1. Au₂Ag₂In [R3m], neutral silver-site vacancy (V_Ag) (next to 9 Ag and 3 In), 35-atom cell: PBEsol (remark: doubtful) density of states within about 0.4 eV of the Fermi level 0.329 states/eV per atom
2. Ta₂Se [P4/nmm], substitutional antimony impurity at the tantalum site (Sb_Ta) (13-fold site), 12.5% Sb: vdW-DF-cx (remark: doubtful: the average over energy may be far from the value at the Fermi level itself, and can even change the other way) density of states within about 0.4 eV of the Fermi level 0.514 states/eV per atom
3. 1T-PtSe2 [P-3m1], Sn substituting for Pt, 1 in 9: HSE06+D3(BJ) density of states within about 0.4 eV of the Fermi level 0.035 states/eV per atom
4. phi-AgIn2 [I4/mcm]: MVS density of states within about 0.4 eV of the Fermi level 0.357 states/eV per atom
5. Mg₁₄InSn [P4/mmm], substitutional cadmium impurity at the magnesium site (Cd_Mg) (site 2 of 5), 1 in 28: PBEsol density of states within about 0.4 eV of the Fermi level 0.400 states/eV per atom
6. Ru₄Cu₃O₁₂ [Im3̄], substitutional tin impurity at the ruthenium site (Sn_Ru), 25% Sn: TM density of states within about 0.4 eV of the Fermi level 0.598 states/eV per atom
7. ScTaGa [P4/nmm]: r2SCAN density of states within about 0.4 eV of the Fermi level 0.555 states/eV per atom
8. Fe₃Ge [Pm3̄m], substitutional silver impurity at the germanium site (Ag_Ge), 12.5% Ag: PBEsol density of states within about 0.4 eV of the Fermi level 0.767 states/eV per atom, spin polarisation near the Fermi level -45.04 %, net spin moment of the cell 52.82 μB, largest spin moment on one atom 2.283 μB
9. VMnIrNi [Pmmm]: PBEsol (remark: doubtful) density of states within about 0.4 eV of the Fermi level 0.808 states/eV per atom, spin polarisation near the Fermi level -3.82 %, largest spin moment on one atom 1.953 μB
10. CsMnVCl₆ [P312], neutral interstitial copper atom (Cuᵢ), 27-atom cell: r2SCAN (remark: doubtful) density of states within about 0.4 eV of the Fermi level 0.268 states/eV per atom
11. Ta5MoN6 [P31m]: HSE06 density of states within about 0.4 eV of the Fermi level 0.213 states/eV per atom
12. Zr₂PdAl₃ [R3̄m], substitutional vanadium impurity at the zirconium site, 1 in 8: HISS density of states within about 0.4 eV of the Fermi level 0.428 states/eV per atom, spin polarisation near the Fermi level -4.02 %, net spin moment of the cell 3.302 μB, largest spin moment on one atom 2.821 μB